Calculated properties

optB88-vdW on rev-vdW-DF2 geometries gives an ordered monolayer of the amine C8H19N (R-NH2 → RNH2*, R = octyl) on clean MgO(100) surface (surface density 3.79 molecules per nm², 1 in each cell) (remark: this kind of calculation missed its lab check; such changes were mostly too negative) a change in work function on coating (the step in the vacuum level, with no band bending) of -1.38 eV.